Computed values

alpha-NaFeO2-type SrHfN2 [R-3m] by rev-vdW-DF2 => energy of formation -1.6 eV per atom
TmCuSe2 [P3m1] by r²SCANh (remark: 4f levels left out) => theoretical least direct gap 2.50 eV, theoretical band gap with spin-orbit coupling 1.96 eV
Li2SrSiTe4 [I-42m] by r²SCAN+rVV10 => bulk modulus 30 GPa
Zr2InC MAX phase [P6_3/mmc] by r2SCAN => net moment 0.0 μB per atom